DFT results

the reaction CHCHCC(O)CH2CH2CC* → CCHCC(O)CH2CH2CC* + H* on Ir(100)
functional: RPBE//rev-vdW-DF2
activation energy from the adsorbed reactant: 1.08 eV

reaction Rh(CH2CHCHCH2)(Cp)* → Rh(CH2CHCHCH2)* + (Cp)* on Rh(211) precovered with 7.3 CO per nm², 1.78 nm² cell
functional: RPBE//rev-vdW-DF2
remark: DFT didn't follow the whole path
activation energy from the adsorbed reactant: 1.99 eV
transition-state energy relative to the gas-phase reactant: 2.02 eV

the reaction Ru(acac)2(CO)2* → Ru(acac)2(CO)* + CO* on Ru(0001) precovered with 5.0 CH3 per nm², 1.59 nm² cell, acac: acetylacetonate
functional: rev-vdW-DF2
remark: this method missed its lab check on clean surfaces' barriers
activation energy from the adsorbed reactant: 0.23 eV
coverage-induced shift of the transition-state energy from its clean-surface value, both relative to the gas phase: 1.48 eV

SiH₂I(ads) → SiH₂(ads) + I(ads) on HfSi(210) (Si termination, b < c < a setting)
functional: rev-vdW-DF2
remark: this method missed its lab check
activation energy from the adsorbed reactant: 0.00 eV